Computed values

- Na3Ce2PuTe6 (C2/m): r2SCAN+rVV10 electron effective mass 14.00 electron masses
- aluminum selenide Al$_{2}$Se$_{3}$ (Pnma, no. 62): r²SCAN electrons per atom (filled shells, Al 3p) 1.7, electrons per atom (filled shells, Se 4p) 4.6, band centre from the valence band top (filled shells, Se 4p) -2.09 eV
- MgZrRhIr (F-43m): r²SCAN interband ε2 (3 eV) 13, interband ε2 (5 eV) 13
- CaSeF$_{6}$ (R$\bar{3}$, no. 148): r²SCAN mean Bader charge (Ca) 1.72 e, mean Bader charge (Se) 2.39 e, mean Bader charge (F) -0.69 e
- FeCo intermetallic (P$\bar{3}$m1, no. 164): r²SCAN resistivity times mean free path along worst axis 11.3 ×10⁻¹⁶ Ω m², spin polarisation of current 81 %
- Ti$_{3}$Cu$_{2}$In$_{2}$ intermetallic (Cmmm, no. 65): r²SCAN elastic constant (C11) 193 GPa, elastic constant (C12) 81.0 GPa, elastic constant (C13) 63.4 GPa, elastic constant (C22) 211 GPa, elastic constant (C23) 58.1 GPa, elastic constant (C33) 200 GPa
- UK$_{2}$B$_{2}$O$_{7}$ (C2/c, no. 15): HSE06 calculated least direct gap 4.25 eV, calculated band gap with spin-orbit coupling 4.06 eV, calculated least direct gap with spin-orbit coupling 4.06 eV
- Zr$_{3}$Fe$_{2}$Co intermetallic (P4/mmm, no. 123): r²SCAN colour CIELAB (L*) 77, colour CIELAB (a*) -1, colour CIELAB (b*) 3, colour CIELAB (C*) 3
- TlMnAlF6 (Imma): r2SCAN+U shifted to the HSE06 gap refractive index at 589 nm (along a) 1.57, refractive index at 589 nm (along b) 1.57, refractive index at 589 nm (along c) 1.58
- CoV3O8 (P1): r2SCAN+U formation energy -2.14 eV per atom
- KBa3RuO6 (R-3c): r2SCAN shifted to the HSE06 gap onset of direct absorption at 1 per μm 2.90 eV, calculated onset above band gap 0.02 eV, onset of direct absorption at 10 per μm 2.98 eV, direct absorption at 589 nm 0.00 per μm, efficiency of an ideal solar cell 0.5 μm thick by direct absorption 4.0 %
- ordered Ba$_{0.5}$Ca$_{0.5}$Ga$_{2}$ (Imm2, no. 44): r²SCAN states at the Fermi level 0.16 per eV per atom